V4O7F5 in P1 / r2SCAN+U / mean Bader charge (V) 2.38 e / mean Bader charge (O) -0.87 e / mean Bader charge (F) -0.69 e
Al4 Ca1 Ge2 Pt1 in R-3m, no. 166 / r²SCAN / mean Bader charge (Ca) 1.41 e / mean Bader charge (Pt) -4.13 e / mean Bader charge (Al) 1.88 e / mean Bader charge (Ge) -2.40 e
MgIn in C2/m / r²SCAN / mean Bader charge (Mg) 1.41 e / mean Bader charge (In) -1.41 e
C1 Cr2 Ir1 in P6$_3$/mmc, no. 194 / r²SCAN / mean Bader charge (Cr) 1.14 e / mean Bader charge (Ir) -0.80 e / mean Bader charge (C) -1.49 e